First-principles data

Within r²SCAN ΔSCF on r²SCAN+rVV10 geometries, a surface Hf atom (bonded to 4 O and 2 F, and to F of the adsorbate; 1.0 Å below the adsorbate-free surface's top heavy atom) beside reacted MoF6 (split into F5Mo (on Hf and O) and F (on Hf)) on fluorinated (001)-oriented m-HfO2 slab with 7.6 bridge-bonded F atoms per nm² (areal coverage of 0.95 per square nanometer) (remark: its lab check passed, but had no case like this; one of several forms of this termination; the surface is metastable, as it has a lower form; other products may be lower; less sure for a transition metal in a compound) is found to have a Hf 4f7/2 binding energy shift relative to the substrate peak of 0.16 eV, a Hf 4f7/2 initial-state shift vs. the substrate line of -0.15 eV and a ΔBE_final(Hf 4f7/2) vs. substrate peak of 0.31 eV.